- C<sub>11</sub>H<sub>12</sub>F<sub>2</sub>N<sub>4</sub>O<sub>3</sub> (space group P2<sub>1</sub>): r2SCAN+rVV10 shifted to the HSE06 gap n<sub>∞</sub> 1.71, ion-clamped dielectric constant 2.92, RI at 589 nm 1.75, long-wavelength birefringence 0.224, birefringence value (Δn) at λ = 589 nm 0.266, V-number 23
- Ag<sub>5</sub>SbO<sub>5</sub> (space group C2/m): r2SCAN shifted to the HSE06 gap n<sub>∞</sub> 2.64, ion-clamped dielectric constant 6.97, RI at 589 nm 2.59, long-wavelength birefringence 0.072, birefringence value (Δn) at λ = 589 nm 0.357, photon energy at which the direct absorption coefficient reaches 1 μm⁻¹ 1.17 eV
- Pb4CdTe5 (space group I4/mmm): r2SCAN shifted to the HSE06 gap + spin-orbit coupling n<sub>∞</sub> 5.44, ion-clamped dielectric constant 29.6, RI at 589 nm 4.79, long-wavelength birefringence 0.077, birefringence value (Δn) at λ = 589 nm 1.489, photon energy at which the direct absorption coefficient reaches 1 μm⁻¹ 0.55 eV
- MgNiP2O7 (space group P21/c): r2SCAN+U shifted to the HSE06 gap n<sub>∞</sub> 1.66, ion-clamped dielectric constant 2.74, RI at 589 nm 1.67, long-wavelength birefringence 0.016, birefringence value (Δn) at λ = 589 nm 0.016, V-number 72
- Li<sub>6</sub>Si<sub>2</sub>O<sub>7</sub> (space group P-42<sub>1</sub>m): r2SCAN shifted to the HSE06 gap n<sub>∞</sub> 1.58, ion-clamped dielectric constant 2.49, RI at 589 nm 1.59, long-wavelength birefringence 0.003, birefringence value (Δn) at λ = 589 nm 0.004, V-number 72
- NaRa<sub>2</sub>AmO<sub>6</sub> (space group Fm-3m): r2SCAN shifted to the HSE06 gap + spin-orbit coupling n<sub>∞</sub> 2.00, ion-clamped dielectric constant 4.01, RI at 589 nm 2.05, V-number 29, photon energy at which the direct absorption coefficient reaches 1 μm⁻¹ 3.77 eV, calculated optical absorption onset relative to E<sub>g</sub> 0.01 eV
- KGaSe<sub>3</sub> (space group P1): r2SCAN+rVV10 shifted to the HSE06 gap n<sub>∞</sub> 2.25, ion-clamped dielectric constant 5.08, RI at 589 nm 2.39, long-wavelength birefringence 0.275, birefringence value (Δn) at λ = 589 nm 0.325, V-number 11
- SrInMoF<sub>6</sub> (space group P-31c): r2SCAN+U shifted to the HSE06 gap n<sub>∞</sub> 1.66, ion-clamped dielectric constant 2.77, RI at 589 nm 1.71, long-wavelength birefringence 0.006, birefringence value (Δn) at λ = 589 nm 0.005, V-number 19
- GeRuS (space group Pmn2<sub>1</sub>): r2SCAN shifted to the HSE06 gap n<sub>∞</sub> 3.96, ion-clamped dielectric constant 15.7, RI at 589 nm 5.24, long-wavelength birefringence 0.398, birefringence value (Δn) at λ = 589 nm 0.974, photon energy at which the direct absorption coefficient reaches 1 μm⁻¹ 1.67 eV
- Cd<sub>3</sub>In<sub>2</sub>Cl<sub>8</sub> (space group C2/m): r2SCAN+rVV10 shifted to the HSE06 gap n<sub>∞</sub> 1.91, ion-clamped dielectric constant 3.66, RI at 589 nm 1.98, long-wavelength birefringence 0.044, birefringence value (Δn) at λ = 589 nm 0.053, V-number 18
- CeTh3S8 (space group I4/mmm): r2SCAN shifted to the HSE06 gap n<sub>∞</sub> 2.80, ion-clamped dielectric constant 7.82, RI at 589 nm 3.66, long-wavelength birefringence 0.008, birefringence value (Δn) at λ = 589 nm 0.053, photon energy at which the direct absorption coefficient reaches 1 μm⁻¹ 1.94 eV
- Cs2K3CuSb2 (space group R-3m): r2SCAN+rVV10 shifted to the HSE06 gap n<sub>∞</sub> 2.54, ion-clamped dielectric constant 6.43, RI at 589 nm 3.31, long-wavelength birefringence 0.288, birefringence value (Δn) at λ = 589 nm 0.758, photon energy at which the direct absorption coefficient reaches 1 μm⁻¹ 2.16 eV
- FrAuSiS<sub>3</sub> (space group C2/m): r2SCAN+rVV10 shifted to the HSE06 gap n<sub>∞</sub> 2.13, ion-clamped dielectric constant 4.56, RI at 589 nm 2.22, long-wavelength birefringence 0.230, birefringence value (Δn) at λ = 589 nm 0.265, V-number 19
- Tl<sub>4</sub>TmBi<sub>3</sub>S<sub>8</sub> (space group R-3m): r2SCAN+rVV10 shifted to the HSE06 gap n<sub>∞</sub> 3.30, ion-clamped dielectric constant 10.9, RI at 589 nm 3.99, long-wavelength birefringence 0.063, birefringence value (Δn) at λ = 589 nm 0.203, photon energy at which the direct absorption coefficient reaches 1 μm⁻¹ 1.54 eV
- PbGa<sub>2</sub>O<sub>4</sub> (space group Ama2): r2SCAN shifted to the HSE06 gap n<sub>∞</sub> 1.93, ion-clamped dielectric constant 3.72, RI at 589 nm 1.98, long-wavelength birefringence 0.034, birefringence value (Δn) at λ = 589 nm 0.035, V-number 27
- KPSeS<sub>2</sub> (space group Immm): r2SCAN+rVV10 shifted to the HSE06 gap n<sub>∞</sub> 2.23, ion-clamped dielectric constant 4.95, RI at 589 nm 2.41, long-wavelength birefringence 0.183, birefringence value (Δn) at λ = 589 nm 0.211, photon energy at which the direct absorption coefficient reaches 1 μm⁻¹ 2.42 eV
- K<sub>3</sub>NaZn<sub>2</sub>Sn<sub>2</sub> (space group Pm): r2SCAN shifted to the HSE06 gap n<sub>∞</sub> 3.31, ion-clamped dielectric constant 11.0, RI at 589 nm 4.47, long-wavelength birefringence 0.818, birefringence value (Δn) at λ = 589 nm 1.499, photon energy at which the direct absorption coefficient reaches 1 μm⁻¹ 0.85 eV
- C<sub>8</sub>H<sub>12</sub>ClCu (space group P-1): r2SCAN+rVV10 shifted to the HSE06 gap n<sub>∞</sub> 1.70, ion-clamped dielectric constant 2.90, RI at 589 nm 1.73, long-wavelength birefringence 0.160, birefringence value (Δn) at λ = 589 nm 0.174, V-number 40
- SrSiF (space group R-3m): r2SCAN shifted to the HSE06 gap n<sub>∞</sub> 2.74, ion-clamped dielectric constant 7.52, RI at 589 nm 3.71, long-wavelength birefringence 0.301, birefringence value (Δn) at λ = 589 nm 0.316, photon energy at which the direct absorption coefficient reaches 1 μm⁻¹ 2.06 eV
- Gd<sub>2</sub>OSe<sub>2</sub> (space group Pnma): r2SCAN shifted to the HSE06 gap n<sub>∞</sub> 2.50, ion-clamped dielectric constant 6.25, RI at 589 nm 2.67, long-wavelength birefringence 0.168, birefringence value (Δn) at λ = 589 nm 0.221, photon energy at which the direct absorption coefficient reaches 1 μm⁻¹ 2.84 eV
- PbU<sub>4</sub>O<sub>12</sub> (space group C2/m): r2SCAN+U shifted to the HSE06 gap n<sub>∞</sub> 2.12, ion-clamped dielectric constant 4.49, RI at 589 nm 2.19, long-wavelength birefringence 0.027, birefringence value (Δn) at λ = 589 nm 0.023, V-number 21
- C<sub>14</sub>H<sub>18</sub>BrClN<sub>2</sub> (space group P-1): r2SCAN+rVV10 shifted to the HSE06 gap n<sub>∞</sub> 1.72, ion-clamped dielectric constant 2.94, RI at 589 nm 1.74, long-wavelength birefringence 0.174, birefringence value (Δn) at λ = 589 nm 0.191, V-number 35
- TlZrF5 (space group P21/c): r2SCAN shifted to the HSE06 gap n<sub>∞</sub> 1.73, ion-clamped dielectric constant 2.98, RI at 589 nm 1.75, long-wavelength birefringence 0.024, birefringence value (Δn) at λ = 589 nm 0.024, V-number 42
- K2LiHoCl6 (space group P21/c): r2SCAN+rVV10 shifted to the HSE06 gap n<sub>∞</sub> 1.68, ion-clamped dielectric constant 2.83, RI at 589 nm 1.71, long-wavelength birefringence 0.003, birefringence value (Δn) at λ = 589 nm 0.003, V-number 45